Computed values

| compound | symmetry | system | measured | theory | remark | result |
|---|---|---|---|---|---|---|
| Sn9Si3O16 | C222 | neutral H interstitial, 28-atom cell | - | r²SCAN | - | calculated E_gap (HOMO-LUMO) 0.000 eV |
| WGeSi | Cmcm | (100) surface, 9.3 Å film | - | PBEsol | - | work function φ 4.5 eV |
| TiZrSi4 | P2_1/m | (010) slab, 7.3 Å slab | - | r2SCAN+rVV10 | - | calculated E_gap 0.0 eV |
| beta-HgS | F-43m | neutral Hg vacancy, 32-atom cell | - | HSE06+D3(BJ) | - | total magnetization of the cell 2.003 Bohr magnetons; maximum atom-resolved spin moment 0.113 Bohr magnetons |
| alpha-cristobalite SiO2 | - | (001) slab, 8.9 Å slab | SiO2 (amorphous): ionisation energy = 9.4 eV | HSE06@PBE | - | ionization potential 9.5 eV |
| Ti3TaSi4 | Pmmm | - | - | LAK | doubtful: it includes the strain energy of another functional's geometry | formation energy -0.3 eV per atom |
| PdNiSi4 | R-3m | neutral Ni-on-Si antisite (10-fold site), 24-atom cell | - | PBEsol | - | mean outward relaxation of the nearest neighbours around the defect -0.042 Å; maximum atomic displacement in the host lattice 0.165 Å |
| GaIn2Te3 | P-3m1 | - | - | PBE+D2 | doubtful: it includes the strain energy of another functional's geometry | formation energy -0.2 eV per atom |